DFT results

Sr₃As₈Te₃ (space group P2₁/m); HSE06; theoretical bandgap energy: 0.98 eV
TcReTlO₈ (space group P1̄); r2SCAN+rVV10; theoretical bandgap energy: 2.24 eV
Be₂ReO₂HN₂ (space group Pmn2₁); HSE06; theoretical bandgap energy: 1.77 eV
fluorite CaF₂; HSE06; theoretical bandgap energy: 9.45 eV [measured: band gap 12.5 eV]
La22GdThO32Cl8 (space group P4mm); r2SCAN; theoretical bandgap energy: 1.13 eV
CO₂ (space group Cmce); HSE06; theoretical bandgap energy: 8.44 eV
Sn₂HfS₆ (space group P3̄1m); DD-RSH-CAM with spin-orbit coupling; theoretical bandgap energy: 1.84 eV
AgPH₂S (space group P4̄); r2SCANh; theoretical bandgap energy: 2.51 eV
CdLu₂Se₄ (space group Pnma); DD-r2SCANH with spin-orbit coupling; theoretical bandgap energy: 2.93 eV
Ga₁₅GdAs₁₆ (space group I4̄3m); HSE06; theoretical bandgap energy: 1.32 eV
Li₃I₂Br (space group Cmc2₁); HSEsol; theoretical bandgap energy: 5.37 eV
sulvanite-type NbCu₃S₄; HSE06; theoretical bandgap energy: 2.61 eV
ReTi₂N₄ (space group P4/nmm); PBEsol; theoretical bandgap energy: 0.00 eV
YWSbO6 (space group P2/c); HSE06; theoretical bandgap energy: 4.07 eV
Zn₁₁Cs₈GeS₁₆ (space group P1); HSE06; theoretical bandgap energy: 2.85 eV
VLi₂F₆ (space group P2/m); r2SCAN+rVV10; theoretical bandgap energy: 0.67 eV
TiZnO₃ (space group Imma); PBE0; theoretical bandgap energy: 4.93 eV [measured: TiZnO3 (R-3): band gap 3.1 eV]
cubic PrH₂, spin-restricted; r2SCAN (remark: 4f levels left out); theoretical bandgap energy: 0.00 eV
Al₇In₅N₇ (space group Cm); r2SCAN; theoretical bandgap energy: 0.00 eV
SrLaPrCo2ThO8 (space group P4bm); HSE06 (remark: 4f levels left out); theoretical bandgap energy: 3.04 eV
ZrHfCa₂O₆ (space group R3); r2SCAN; theoretical bandgap energy: 5.53 eV
TaSbO₅ (space group Cc); HSE06; theoretical bandgap energy: 4.25 eV
CdMgTe₂ (space group I4̄2d); HSE06+D3; theoretical bandgap energy: 2.59 eV
ZnAl2Te4 (space group Ama2); HSE06; theoretical bandgap energy: 1.79 eV
Sc2Nb2F13 (space group P-1); r2SCAN; theoretical bandgap energy: 0.35 eV
Ga₂Zn₂S₅ (space group P1); HSE06; theoretical bandgap energy: 2.77 eV
MoZn₃N₄ (space group Pmn2₁); HSE06; theoretical bandgap energy: 3.29 eV
CuPdSr (space group Imma); r2SCAN+rVV10; theoretical bandgap energy: 0.00 eV
Cu₂IrLa₄Si₃HCl (space group R3m); PBEsol; theoretical bandgap energy: 0.00 eV
CsSc2PaS4 (space group P-6m2); r2SCAN; theoretical bandgap energy: 0.00 eV
Sr5Pt2Ag2Sb4Cl2 (space group R-3m); r2SCAN; theoretical bandgap energy: 0.00 eV
Sn₃Os₈Ti₅ (space group Pm3̄m); r2SCAN+rVV10; theoretical bandgap energy: 0.32 eV